Calculated properties

[r2SCAN+rVV10] In2CdSiAs4 (I-42m), (110) facet: surface energy = 0.74 J/m2
[DFT (r2SCAN)] Cr22Cd7S40 (C2), (001) facet: surface energy = 0.81 J/m2